Simulation summary

Crystal & System & Theory & Remark & Transition-state energy relative to the separated reactants [eV] \\
\hline
amorphous HfO₂ slab terminated by 6.7 F per nm² & reaction HfCl4 → HfCl3* + Cl*, 1.19 nm² cell & HSE06-D3(BJ)//r2SCAN+rVV10 & r2SCAN+rVV10 missed its lab check on barriers; a lower path may exist; an unconfirmed saddle; one patch of a glass that a learned potential made; the saddle may be that of another motion; the slab has a lower form & -1.50 \\